DFT-PBE gives MgZn3Te4 (Pm) a hole mass (harmonic mean over directions) of 0.243 m_e. mBJ gives SrPbHfTiO₆ (Pmmm) a hole mass (harmonic mean over directions) of 0.608 m_e. DFT-r2SCAN gives CuAu-I ordered InGaAs₂ (remark: doubtful: the gap is so narrow that the bands may be inverted) a hole mass (harmonic mean over directions) of 0.054 m_e. DFT-PBE gives LaYScAlO₆ (R3) (+2.4% biaxial strain in (101̄0), no Poisson relaxation) (remark: doubtful) a hole mass (harmonic mean over directions) of 1.817 m_e.